DFT results

* LaBiCl6 in C2/m: r²SCAN+rVV10 number of 5d electrons per lanthanum atom in filled states 1.5, number of 4f electrons per lanthanum atom in filled states 0.2, lanthanum 4f band centre (filled states only, valence band top at zero) -1.11 eV, number of 6s electrons per bismuth atom in filled states 2.0, bismuth 6s band centre (filled states only, valence band top at zero) -8.69 eV, number of 6p electrons per bismuth atom in filled states 1.8